- Ga2AlAs3 (Imm2, orthorhombic), +1.5% biaxial strain in the (001) plane: GGA-PBEsol d_max from Al to its first coordination shell 2.473 Å, lattice strain perpendicular to the (001) planes -1.469 %